PBEsol+DMFT predicts that TiVGe in I4/mmm has a largest long-lived d-shell local moment in the paramagnetic state of 0.183 Bohr magnetons, a maximum equal-time d-shell moment of 1.853 Bohr magnetons and a QP mass enhancement of 1.245.
MACE-MPA-0 (machine-learned potential) gives Sc3BiTe5Se in P21/m a B0 of 30 GPa.
r2SCAN meta-GGA predicts that KSeO4 in P-1 has a polycrystalline shear modulus in the Voigt-Reuss-Hill approximation of 10.02 GPa, a Young's modulus (Voigt–Reuss–Hill average) of 25.49 GPa, a VRH Poisson's ratio of 0.272, a vL (polycrystal) of 3.289 km s⁻¹ and an isotropic aggregate VS of 1.840 km s⁻¹.
r2SCAN meta-GGA gives Be2AlGaSi2As6 in P1 an atomic volume of 20.2 Å³ per atom.
HSE06 hybrid DFT predicts that NdAlSi2 in P-3m1 has an atomic volume of 20.5 Å³ per atom.
HSE06 hybrid DFT predicts that Sr2Bi2O7 in Imma has a calculated Eg (direct) of 1.749 eV.
DFT (PBEsol) predicts that ZrSnSi2O8 in I-4 (ε_biax = -1.5% in the (001) plane) (remark: doubtful) has a direction-averaged hole mass mh (harmonic mean) of 1.544 m_e.
r2SCAN meta-GGA gives Hf4MoN4 in I4/m (on the lattice of Hf4ZrN4) a mean NN distance of 2.260 angstrom and an average of the 4 shortest interatomic distances from the Mo site of 2.335 angstrom.
r2SCAN+D3(BJ) gives C4H11NO2Te in Pmn21 (at 1.5 GPa) (remark: without LO-TO splitting) a maximum zone-center phonon frequency (no LO-TO splitting) of 3379 cm-1.
r2SCAN+D3(BJ) gives YInCl6 in C2/m an electron effective mass m* of 1.02 m_e.
HSE06 hybrid DFT predicts that CoAu3 in Pm-3m (keeping the CoPt3 lattice) has a VRH Poisson's ratio of 0.498, a vL (polycrystal) of 3.842 km s⁻¹, an isotropic aggregate VS of 0.249 km s⁻¹ and a Debye temperature from elastic constants of 34.69 K.
r2SCAN+SOC gives Ta3MoN2 in P3m1 a formation enthalpy of -0.70 eV/atom.
PBEsol+DMFT gives VMnFeMg in P42/mmc a calculated band-gap energy of 0.00 eV.
HSE06+D3(BJ) gives W3ZrS6Te2 in Imm2 ([001] axis strained uniaxially by +2%) an atomic volume of 19.6 Å³ per atom.
r2SCAN meta-GGA gives H4Hg2N2BrCl in Pmm2 (+2.4% biaxial strain in the (001) plane) a ΔE vs. the undeformed cell of 2.426 meV per atom and a mean biaxial stress (tension positive) of 1.107 GPa.
GW (G0W0 from PBEsol) predicts that Heusler TiRu2Al in Fm-3m has an electronic density of states near the Fermi level (within about 0.2 eV) of 0.900 states/eV per atom and an average Fermi velocity of 3.347 10⁵ m/s.
vdW-DF-cx gives V2MoS2Se4 in P3m1 an electronic density of states near the Fermi level (within about 0.2 eV) of 0.236 states/eV per atom, a spin polarisation near the Fermi level of -27.50 % and a max. atomic spin moment ms of 1.000 Bohr magnetons.
DFT-LDA gives InN (indium nitride) in P-6m2 (remark: doubtful: the cell is unstable against strain in DFT) a second-order elastic constant C11 of 291.5 GPa, a second-order elastic constant C12 of 110.1 GPa, a second-order elastic constant C13 of 47.75 GPa, a second-order elastic constant C33 of 504.3 GPa and a second-order elastic constant C44 of -33.94 GPa.
HSE06 hybrid DFT gives Ba2TlNbO6 in Fm-3m a calculated band-gap energy of 3.82 eV.
MACE-MPA-0 (machine-learned potential) gives MgNiC2O6 in R-3 a lowest zone-center optical phonon frequency (negative if imaginary) of 208.8 cm-1.
MGGAC predicts that Cs4Ag2PAs in Amm2 (remark: doubtful) has an electron effective mass m* of 0.55 m_e.
HSE06 hybrid DFT predicts that Si4H8N2S2 in C2/c (remark: doubtful: it includes the strain energy of another functional's geometry) has a formation enthalpy of -0.19 eV/atom.
AM05 gives ScInGaAlAs4 in Pm (at 2 GPa) a calculated band-gap energy of 0.81 eV.
vdW-DF predicts that SnH8 in I-4m2 (1 GPa) has a calculated Eg (direct) of 5.585 eV.
mBEEF predicts that AgPt7 in R-3m has a calculated band-gap energy of 0.00 eV.
DFT (PBEsol) gives MoRu2Ni in P4/mmm a lowest zone-center optical phonon frequency (negative if imaginary) of 141.5 cm-1.
PET-OMat-S (machine-learned potential) gives PtIn3 in I4/mmm (remark: doubtful: the cell is unstable against strain in DFT) a second-order elastic constant C11 of 48.57 GPa, a second-order elastic constant C12 of 81.15 GPa, a second-order elastic constant C13 of 51.96 GPa, a second-order elastic constant C33 of 73.60 GPa and a second-order elastic constant C44 of -12.55 GPa.
DFT (PBEsol) gives Tl2Rb2TeSe in C2/c a calculated Eg (direct) of 0.758 eV.
LDA (VWN) gives TiMo3S6Te2 in P3m1 (keeping the ZrMo3S6Te2 lattice) a calculated band-gap energy of 0.00 eV.
vdW-DF2 predicts that BeNi2Si in P4/mmm has a second-order elastic constant C13 of 136.0 GPa, a second-order elastic constant C33 of 223.2 GPa, a second-order elastic constant C44 of 83.65 GPa and a VRH Poisson's ratio of 0.386.
r2SCAN+rVV10 predicts that SnGeSTe in Pm (+3% uniaxial strain along [010]) has a direction-averaged hole mass mh (harmonic mean) of 0.229 m_e, a ΔE vs. the undeformed cell of 3.748 meV per atom and a uniaxial stress (tension positive) of 1.515 GPa.
r2SCAN meta-GGA predicts that AlGa5N5As in P3m1 (3 GPa) (remark: doubtful: the k-mesh, or the interpolation on it, may be too coarse) has an electronic density of states near the Fermi level (within about 0.4 eV) of 0.082 states/eV per atom.